* ScInN₂ (space group C2/m), biaxial ε∥ = +1.6%, (001) plane: PBEsol longest distance from Sc to its first shell of neighbours 2.315 Å, strain normal to the (001) plane -0.985 %